Calculated properties

According to DD-RSH-CAM, selenium-site bromine in monoclinic GeAsSe [C2/m] has a (+1/0) CTL above the VBM of 0.82 eV, a (+1/0) CTL below the CBM of 0.33 eV, a (0/-1) CTL above the VBM of 0.87 eV and a (0/-1) CTL below the CBM of 0.28 eV.

According to DFT (r2SCAN), cubic YScFe4 [F-43m] has a rigidity modulus of 18.2 GPa, a Young's modulus of 51.6 GPa and a universal elastic anisotropy (AU) of 29.

According to DFT (r2SCAN), tetragonal Y5AlGe2 [I4/mcm] has a shortest Y–Ge bond length of 2.90 angstrom and a shortest Y–Al bond length of 3.28 angstrom.

According to r2SCAN + SOC, Y2FeAuC [P4/mmm] has a m_orb(Au) for M ∥ c of -0.014 Bohr magnetons and an orbital contribution to the Fe magnetic moment with spins oriented along the a axis of 0.020 Bohr magnetons.

According to r2SCAN with HSE06 band edges, interstitial potassium in rhombohedral indium gallium zinc oxide [R3m] has a (+1/0) CTL above the VBM of 2.98 eV and a (+1/0) CTL below the CBM of 0.03 eV.

At the DFT (r2SCAN) level, a Ge channel with a Sr0.9Hf0.1O1.1 dielectric (remark: a learned potential made the glass; this method failed its lab check) shows a gate dielectric density of 4.689 g/cm³ and an optical permittivity of the dielectric of 3.300.

According to DFT (r2SCAN), rhombohedral SrGa3(BO3)4 [R32] has a per-axis rms displacement of Sr atoms from equilibrium at 298 K of 0.084 angstrom, a per-axis rms displacement of Ga atoms from equilibrium at 298 K of 0.069 angstrom, a per-axis rms displacement of B atoms from equilibrium at 298 K of 0.071 angstrom and a per-axis rms displacement of O atoms from equilibrium at 298 K of 0.084 angstrom.

According to r2SCAN + SOC, triclinic Ni2Rh5Ir2 [P-1] has a Ni orbital magnetic moment (spin quantization axis along [1 −0.35 0.63]) of 0.040 Bohr magnetons, an Ir orbital magnetic moment (spin quantization axis along [1 −0.35 0.63]) of -0.007 Bohr magnetons, a Ni orbital magnetic moment (spin quantization axis along [−0.42 1 0.42]) of 0.023 Bohr magnetons and an Ir orbital magnetic moment (spin quantization axis along [−0.42 1 0.42]) of -0.010 Bohr magnetons.